Simulation summary

HSE06-D3(BJ) on r2SCAN+rVV10 geometries predicts that one He atom on free-standing graphene with a four-atom hole (one C and its three neighbours) (remark: r2SCAN+rVV10 missed its lab check on the few such cases measured) has an adsorption energy (in its physisorption well, negative if bound) of -0.016 eV.
HSE06-D3(BJ) on r2SCAN+rVV10 geometries predicts that one H2 molecule on free-standing pristine monolayer 1H-WS2 (remark: r2SCAN+rVV10 missed its lab check on the few such cases measured) has an adsorption energy (in its physisorption well, negative if bound) of -0.065 eV.
r2SCAN+rVV10 on rescaled rev-vdW-DF2 geometries predicts that atomic F on the Al-terminated Al3Ti(110) surface (1.4 F atoms/nm², most stable site) (remark: the same calculation in rev-vdW-DF2 missed its lab check on pure metals) has an adsorption energy (F taken from gaseous HF minus ½ H2, negative if exothermic) of -1.61 eV.
HSE06-D3(BJ)//r2SCAN+rVV10 gives the reaction As2(g) → As2* (adsorption of a growth species) on bare InP(111)A(2×2) slab (lateral cell area of 1.80 nm²) (remark: not checked against measurements) an adsorption energy (negative if bound) of -1.85 eV.
RPBE//r2SCAN+rVV10 gives the reaction As4(g) → As4* (adsorption of a growth species) on clean InAs(001)(2×4)-β2 (lateral cell area of 2.96 nm²) (remark: not checked against measurements) an adsorption energy (negative if bound) of 0.12 eV.
rev-vdW-DF2 predicts that atomic B on the Sc-terminated ScSi(010) surface (axes c < a < b, 1.7 B atoms/nm², most stable site) (remark: this method missed its lab check on pure metals) has an adsorption energy (B taken from gaseous BH3 minus 3/2 H2, negative if exothermic) of 0.62 eV.
RPBE on rescaled rev-vdW-DF2 geometries predicts that atomic Si on the stepped Mo(321) surface (1.8 Si atoms/nm², most stable site) (remark: the same calculation in rev-vdW-DF2 missed its lab check on pure metals) has an adsorption energy (Si taken from solid Si, negative if exothermic) of -1.48 eV.
BEEF-vdW on rescaled rev-vdW-DF2 geometries predicts that the C adatom on the Al-terminated NiAl(100) surface (carbon in the energetically favored site, area density 1.5 nm⁻²) (remark: the same calculation in rev-vdW-DF2 missed its lab check on pure metals; the clean slab may be magnetic) has an adsorption energy (C taken from gaseous CH4 minus 2 H2, negative if exothermic) of 1.18 eV.
rev-vdW-DF2//r2SCAN+rVV10 gives the reaction GaH(g) → GaH* (adsorption of a growth species) on InN(0001)-(2×2)-In_ad, clean surface (lateral cell area of 1.30 nm²) (remark: not checked against measurements; its electronic state is in doubt) an adsorption energy (negative if bound) of -2.39 eV.
RPBE//r2SCAN+rVV10 gives the reaction GaCl(g) → GaCl* (adsorption of a growth species) on clean GaAs(110) (1.35 nm² cell) (remark: not checked against measurements) an adsorption energy (negative if bound) of -0.42 eV.
RPBE-D3(0) on r2SCAN+rVV10 geometries gives one Ne atom on free-standing monolayer 1H-WS2 with a vacancy of one W and three of its S neighbours (cut from the upper face) (remark: r2SCAN+rVV10 missed its lab check on the few such cases measured; the defect has reconstructed, with an atom moved to another site) an adsorption energy (in its physisorption well on the upper side, negative if bound) of -0.058 eV and an adsorption energy (in its physisorption well on the way out below, negative if bound) of -0.062 eV.
r2SCAN+rVV10 on rescaled rev-vdW-DF2 geometries predicts that the surface-bound P atom on a slab of TiSi(210) with Si and Ti in the top layer (axes b < c < a, 1.0 P atoms/nm², most stable site) (remark: the same calculation in rev-vdW-DF2 missed its lab check on pure metals) has an adsorption energy (P taken from gaseous PH3 minus 3/2 H2, negative if exothermic) of -0.99 eV.